DFT results

compound	theory	remark	grain boundary energy [J/m²]	excess volume per area [Å]
fcc copper bicrystal with a Σ3 (112) symmetric tilt boundary, common axis [1-10]	DFT-r2SCAN	this method missed its lab check	0.658	0.10